Calculated properties

According to DFT (r2SCAN), cleavage on the (11-20) plane of tantalum nitride TaN (P-62m, #189) (ε structure, separation between atomic layers 1.58 Å apart, one surface exposing N, the opposite surface exposing Ta) (remark: not checked against measurements; r2SCAN probably overstates the clean faces' magnetism) has a rigid decohesion energy (sum over both surfaces, no relaxation) of 6.51 J/m², a critical cleavage stress σ_c for rigid separation of 56.2 GPa, a crack opening at the maximum of the traction–separation curve of 0.5 Å and an unrelaxed cleavage energy per broken bond of 2.13 eV. According to r2SCAN+rVV10 on r2SCAN geometries, cleavage on the (111) plane of aluminum antimonide AlSb (F-43m, #216) (complementary Al- and Sb-terminated surfaces, initial interplanar distance 2.67 Å at the cleavage plane) (remark: not checked against measurements; may depend on the slab's thickness) has a rigid decohesion energy (sum over both surfaces, no relaxation) of 2.42 J/m².